Computed values

1. Ni2PtS6 [C2/m]: r²SCAN+rVV10 NN Ni–S separation 2.24 Å, NN Pt–S separation 2.37 Å
2. Sr3GdSb3 [#9]: r²SCAN+rVV10 NN Gd–Sb separation 3.12 Å, NN Sr–Sb separation 3.23 Å
3. CaLa2Ga3 [#123]: r²SCAN NN Ca–Ga separation 3.14 Å, NN La–Ga separation 3.28 Å
4. LaMg7Ag5 [#44]: r²SCAN minimum Ag–Ag interatomic distance 2.78 Å, NN Mg–Ag separation 2.81 Å, minimum Mg–Mg interatomic distance 3.00 Å, NN La–Mg separation 3.30 Å
5. NiZr6N3 [#11]: r²SCAN NN Zr–N separation 2.22 Å, NN Ni–Zr separation 2.51 Å
6. Sr2GaSi2 [#12]: r²SCAN minimum Si–Si interatomic distance 2.33 Å, NN Ga–Si separation 2.48 Å, NN Sr–Si separation 3.14 Å
7. TaWIr2 [#47]: r²SCAN minimum Ir–Ir interatomic distance 2.74 Å, NN W–Ir separation 2.76 Å, NN Ta–Ir separation 2.80 Å
8. Sc2Ti4Sn3N3 [#15]: r²SCAN NN Ti–N separation 2.11 Å, NN Sc–N separation 2.21 Å, NN Sc–Sn separation 2.96 Å
9. Sr3Ag2I8 [#12]: r²SCAN+rVV10 NN Ag–I separation 2.78 Å, NN Sr–I separation 3.26 Å
10. Mg3Cu2Ga9 [#71]: r²SCAN minimum Ga–Ga interatomic distance 2.52 Å, NN Cu–Ga separation 2.56 Å, NN Mg–Cu separation 2.91 Å, NN Mg–Ga separation 2.97 Å
11. C6H14MgN8O14 [#2]: r²SCAN+rVV10 NN O–H separation 0.96 Å, NN C–H separation 1.08 Å, NN O–N separation 1.23 Å, NN C–N separation 1.33 Å, minimum C–C interatomic distance 1.39 Å, NN Mg–O separation 2.04 Å
12. Y8Sn3Te4S [R-3m]: r²SCAN+rVV10 NN Y–S separation 2.94 Å, NN Y–Sn separation 2.99 Å, NN Y–Te separation 3.11 Å
13. BaSrNi2As4 [#38]: r²SCAN NN Ni–As separation 2.35 Å, NN Sr–As separation 3.23 Å, NN Ba–As separation 3.31 Å
14. ThRu2P2 [Pnma]: r²SCAN NN Ru–P separation 2.23 Å, NN Th–P separation 2.88 Å
15. Nd2MoO4(SeO3)2 [#2]: r²SCAN NN Se–O separation 1.68 Å, NN Mo–O separation 1.75 Å, NN Nd–O separation 2.41 Å
16. TlPb8O4Br9 [P4/n]: r²SCAN+rVV10 NN Pb–O separation 2.27 Å, NN Pb–Br separation 2.91 Å, NN Tl–Br separation 3.42 Å
17. NiPd2Sn8 [P-1]: r²SCAN NN Ni–Sn separation 2.51 Å, NN Pd–Sn separation 2.68 Å
18. Hf3NbMn4 [#47]: r²SCAN NN Nb–Mn separation 2.62 Å, NN Hf–Mn separation 2.68 Å
19. Ti4AuSi4 [C2/m]: r²SCAN minimum Si–Si interatomic distance 2.33 Å, NN Au–Si separation 2.44 Å, NN Ti–Si separation 2.54 Å
20. Sc2ZrAg [#44]: r²SCAN NN Sc–Ag separation 2.86 Å, NN Zr–Ag separation 2.96 Å
21. C20H14N2O [#2]: r²SCAN+rVV10 NN C–H separation 1.08 Å, NN C–O separation 1.23 Å, minimum N–N interatomic distance 1.34 Å, NN C–N separation 1.35 Å, minimum C–C interatomic distance 1.37 Å
22. KCoSnO4 [#10]: r²SCAN+U NN Co–O separation 1.93 Å, NN Sn–O separation 2.07 Å, NN K–O separation 2.70 Å
23. Ba2NiPt6P [R-3m]: r²SCAN NN Pt–P separation 2.35 Å, NN Ni–Pt separation 2.54 Å, NN Ba–Pt separation 3.37 Å
24. C20H16N4O16Pr2 [P-1]: r²SCAN+rVV10 NN Pr–O separation 2.43 Å